Within r2SCAN+rVV10, the reaction Ru(tmm)(CO)3 → Ru(tmm)(CO)2* + CO* (Ru(tmm)(CO)3 = tricarbonyl(trimethylenemethane)ruthenium) at a full inhibitor layer of 2,2,6,6-tetramethyl-3,5-heptanedione (enol) (bound by Hthd → C11H19O2* + ½ H2; 1.3 per nm²) on bare Cu(111) surface (1.48 nm² surface unit cell) (remark: not checked against measurements; the inhibitors move aside, over an unknown barrier; the top may be a constrained point on the way into the layer) is found to have a shift of the transition-state energy by the inhibitor, inhibited less uninhibited surface, each at its best site of 0.57 eV.
The reaction Ru(tmm)(CO)3 → Ru(tmm)(CO)2* + CO (Ru(tmm)(CO)3 = tricarbonyl(trimethylenemethane)ruthenium) at a full inhibitor layer of ethanol (bound by EtOH + OH* → C2H5O* + H2O; 3.4 per nm²), less one molecule per cell, on native oxide of molybdenum, modeled as amorphous MoO₃ with 4.1 OH per nm² (1.46 nm² supercell, gas pressure 10 Pa) was studied in transition-state theory on optB88-vdW//r2SCAN+rVV10 (remark: not checked against measurements; from a constrained structure, not a true saddle; one patch of a glass that a learned potential made; with estimated vibrations), where its lg(k/s⁻¹) for the reaction starting from the adsorbed state, 250 °C equals -0.2.
Within transition-state theory on rev-vdW-DF2//r2SCAN+rVV10, the reaction HfCl4 → HfCl3* + Cl* at a full inhibitor layer of methanethiol (bound by MeSH + OH* → CH3S* + H2O; 3.3 per nm²) on amorphous HfO2 with 6.7 OH per nm² (1.19 nm² cell, gas at 10 Pa) (remark: not checked against measurements; from a constrained structure, not a true saddle; one patch of a glass that a learned potential made; the constraint may raise the top; the product can fall back, so it assumes a further step that takes 1 s; with estimated vibrations) is found to have a log10(net TOF / s⁻¹) at 150 °C, without competing reactions of -3.1, a log10(net TOF / s⁻¹) at 250 °C, without competing reactions of -4.5 and a log10(net TOF / s⁻¹) at 350 °C, without competing reactions of -5.9.
Within transition-state theory on optB88-vdW//r2SCAN+rVV10, the reaction Hf(MeCp)2Me2 → Hf(MeCp)Me2* + MeCp* (Hf(MeCp)2Me2 = dimethylbis(methylcyclopentadienyl)hafnium) on bare Co(0001) surface (1.47 nm² supercell, gas pressure 10 Pa) (remark: r2SCAN+rVV10 missed its lab check on sticking probabilities; from a constrained structure, not a true saddle; with estimated vibrations) is found to have a lg(k/s⁻¹) for the reaction starting from the adsorbed state, 250 °C of 4.0.
Within transition-state theory on optB88-vdW//r2SCAN+rVV10, the reaction C4H7O2* + H2O → nPrCOOH + OH* at a full inhibitor layer of butanoic acid (bound by nPrCOOH → C4H7O2* + ½ H2; 6.3 per nm²) on bare Ru(0001) surface (1.57 nm² supercell, gas pressure 10 Pa) (remark: r2SCAN+rVV10 missed its lab check on layers' densities and losses; includes a rearrangement of the surface; the saddle may be that of another motion) is found to have a log10(net TOF / s⁻¹) at 150 °C, without competing reactions of -10.3, a log10(net TOF / s⁻¹) at 250 °C, without competing reactions of -6.9, a log10(net TOF / s⁻¹) at 350 °C, without competing reactions of -4.6 and a log10(net TOF / s⁻¹) at 450 °C, without competing reactions of -3.0.
Within transition-state theory on rev-vdW-DF2//r2SCAN+rVV10, the reaction Si-H* + GeCl4 → Si-Cl* + GeHCl3 on Si(110) covered by a monolayer of hydrogen (one atom bound to each uppermost Si) (1.25 nm² supercell, gas pressure 10 Pa) (remark: this method missed its lab check on sticking probabilities) is found to have an Arrhenius activation energy of the surface reaction starting from the adsorbed state at 250 °C of 1.59 eV, a lg(k/s⁻¹) for the reaction starting from the adsorbed state, 250 °C of -3.2, a decadic logarithm of the reverse reaction rate constant, k in s⁻¹, at 250 °C of -7.5 and a log10 of the reactive sticking coefficient at 250 °C of -17.1.
Within r2SCAN+rVV10, the reaction Hf(NMe2)4 → Hf(NMe2)3* + NMe2* (Hf(NMe2)4 = tetrakis(dimethylamido)hafnium) at a full inhibitor layer of butanethiol (bound by BuSH → C4H9S* + ½ H2; 6.5 per nm²), less one molecule per cell, on bare NiAl(110) (0.92 nm² cell) (remark: a surface atom is drawn up, over an unknown barrier; an inhibitor lifts off the surface, over an unknown barrier; an unconfirmed saddle; includes a rearrangement of the surface; the inhibitors move aside, over an unknown barrier; the reference layer relaxed to a lower form) is found to have a q_B(reacting Ni, TS) from Bader charge analysis of 0.35 e, a q_B(reacting Hf, TS) from Bader charge analysis of 2.33 e and a q_B(reacting N, TS) from Bader charge analysis of -1.18 e.
Within optB88-vdW//r2SCAN+rVV10, a full inhibitor layer of bis(dimethylamino)dimethylsilane (bound by SiMe2(NMe2)2 → SiC4H12N* + C2H6N*) on bare TaN(100) (cubic, distorted) (supercell area 1.54 nm², surface density 1.3 molecules per nm²) (remark: r2SCAN+rVV10 missed its lab check on layers' densities and losses; its electronic state is in doubt) is found to have a mean ΔE_r per molecule of -2.40 eV.